First-principles data

compound; symmetry; system; functional; remark; result
CaGa2; P63/mmc; (10-10) surface, 7.7 Å film; r2SCAN meta-GGA; -; surface energy 1.48 J/m²
Ga3As2Sb; P3m1; Si substituting for Sb (site 2 of 2), 1 in 6; DFT-LDA; doubtful: it includes the strain energy of another functional's geometry; ΔE_sub 0.50 eV
Li2Te; -; (111) film, about 11 Å thick, with In for the outermost Li; HSE03; -; electron affinity (EA) 2.65 eV
ZnMg₂; -; (001) slab, about 10 Å thick ({0001} on the underlying hexagonal axes), with Ag for the outermost Mg; DFT (PBE); -; work function φ 4.32 eV